formula & symmetry & theory & calculated band gap [eV] \\
\hline
Sc3Ir2Zn & P4/mmm & r²SCAN & 0.00 \\